Computed values

We ran PBE on the (11-20) surface of InGaAlAs3 [P3m1] (4.1 Å film) and found that its calculated minimum direct band gap is 1.946 eV. When the (1 0 0) Ca4P2O surface [I4/mmm, #139] (4.5 Å thick layer) is calculated with r2SCAN, the calculated minimum direct band gap is 1.380 eV. When the (1 0 0) ordered Ge0.25Si0.75 surface [Pmn21, #31] (slab thickness 7.8 Å, H-passivated) is calculated with LDA, the calculated minimum direct band gap is 1.167 eV. We ran r2SCAN on the (11-20) ordered Si0.5Sn0.5 surface [P3m1, #156] (slab thickness 8.5 Å, H-passivated) and found that its calculated minimum direct band gap is 1.436 eV.